DFT results

Q: What does r2SCAN+rVV10 give for a titanium dioxide (110) (P42/mnm)/SrAu2O4 (112) junction?
A: The interface separation energy is 1.54 J m-2, the shortest distance across the interface is 1.67 Å and the interfacial dipole energy is -0.808 eV.